Simulation summary

Formula & System & Theory & Shortest bond from adsorbate Al to surface Rh [Å] & Shortest bond from adsorbate C to surface Rh [Å] & Longest Al-C bond length within the adsorbate [Å] \\
\hline
Al(CH3)3(ad) on a Rh(111) slab preloaded with 1.3 acac ligands per nm² & 1.57 nm² cell, acac: acetylacetonate & rev-vdW-DF2 & 2.45 & 2.16 & 2.42 \\